orthorhombic GaNiY in Pnma
functional: v2-sregTM
electronic density of states near the Fermi level (within about 0.4 eV): 0.694 states/eV per atom

monoclinic Ti2Zr2As4Te3Se in C2
functional: r2SCAN
average volume per atom: 21.2 Å^3/atom

monoclinic ZnHg2Cd2Se5 in Cm
functional: MACE-MPA-0 (machine-learned potential)
average volume per atom: 29.1 Å^3/atom

tetragonal AlGa2ScN4 in P-4m2, neutral antisite Sc on the Al sublattice, 32-atom cell, from the pure elements
functional: PBEsol
defect formation energy: 0.05 eV

monoclinic PbSr2B3P3O15 in C2
functional: TM
hole effective mass (harmonic mean over directions): 1.730 m_0

Al2CaSe4, thin (100)-oriented layer, about 7 Å thick (on the ordered crystal's own axes)
functional: PBEsol+D3(BJ)
calculated electronic band gap: 2.96 eV

SrHOI in Pnma, (010) surface, 8.4 Å film
functional: PBEsol+D3(BJ)
VBM depth below vacuum: 5.08 eV

γ'-MoC in P63/mmc, V substituting for Mo (site 1 of 2), 1 in 16
functional: PBEsol
substitution energy E_sub: 0.27 eV

Hf2Mn3Fe in R-3m, neutral Mn-on-Hf antisite, 24-atom cell, from the pure elements
functional: HSE06
remark: doubtful: it includes the strain energy of another functional's geometry
defect formation energy: 0.59 eV

tetragonal Co4SrBaP8 in P4/mmm
functional: r2SCAN
average volume per atom: 16.8 Å^3/atom

tetragonal FeKO2 in I-42d, Pb-for-Fe substitution, 1 in 8
functional: r2SCAN
net spin magnetic moment per cell: 4 Bohr magnetons
maximum local spin moment: 3.663 Bohr magnetons

orthorhombic CuSrO2, Pt-for-Cu substitution, 1 in 8
functional: PBEsol
electronic density of states near the Fermi level (within about 0.4 eV): 0.205 states/eV per atom